Simulation summary

Ti₂In₅ (space group No. 127), vanadium-on-Ti substitution, 1 of 8 replaced by DFT-PBEsol -> density of states N(E) averaged over approximately EF ± 0.4 eV 0.654 states/eV per atom
Ni₂Ge₃O₈ (space group No. 12), (110) surface plane, 14.6 Å slab by r2SCAN+rVV10 -> largest atomic spin magnetic moment 1.677 μB
BaMgO₂ (space group No. 62) by DFT-PBEsol -> E_f -2.61 eV/atom
Au₂AgIn₂Sn (space group No. 115), Bi_Sn, 1 of 4 replaced by r2SCAN+D3(BJ)-ATM -> density of states N(E) averaged over approximately EF ± 0.4 eV 0.334 states/eV per atom